Within HSE06, Y on Al's site in Al7BN8 in Cm (an ordered alloy, on the 4b site with 4 N neighbours at a mean 1.90 Å) (remark: this charge state isn't settled) is found to have a displacement of Y from the lattice site in charge state 0 of 0.19 Å.